Task: estimate the r²SCAN+rVV10 result for atomic H adsorbed on amorphous SiO2 with 2.1 OSiMe3 and 2.1 OH per nm² (coverage 0.69 per nm²) (remark: one small patch, and a learned potential made the glass; the surface is metastable, as it has a lower form; at best metastable, as a reacted form is lower in r2SCAN+rVV10).
Answer: minimum nonbonded H(ads)···O(surf) distance 2.71 angstrom